DFT results

Q: What does MACE-MPA-0 (machine-learned potential) give for Bi2O2Se (bismuth oxyselenide) (space group I4/mmm) (pressure: 1.5 GPa)?
A: The wavenumber of the lowest-lying optical phonon at the Brillouin zone centre (negative if imaginary) is 43.30 cm⁻¹.

Q: What does LDA give for Ge5Si (space group Imm2) (under biaxial strain of +1.5% in the (001) plane)?
A: The wavenumber of the lowest-lying optical phonon at the Brillouin zone centre (negative if imaginary) is 83.50 cm⁻¹.